RPBE-D3//r2SCAN+rVV10 gives WF6 on clean monoclinic WO3(001) (coverage 0.92 per nm², intact) (remark: not checked against measurements) an adsorption energy, negative when adsorption is favourable of -0.49 eV.
rev-vdW-DF2//r2SCAN+rVV10 predicts that W(NtBu)2(NMe2)2 adsorbed on bare rutile TiO2(110) (coverage 0.65 per nm², intact) (remark: not checked against measurements; partly dissociated, with a bond stretched by over 18%; depends on the slab's thickness; at best metastable, as a reacted form is lower in r2SCAN+rVV10) has an adsorption energy, negative when adsorption is favourable of -1.51 eV.